crystal	symmetry	functional	remark	E$_{mix}$ (ref. ScInO$_3$ and AlInO$_3$, both R3c) [meV/atom]
In$_2$AlScO$_6$	R3	HSE03	doubtful: it includes the strain energy of another functional's geometry	9.833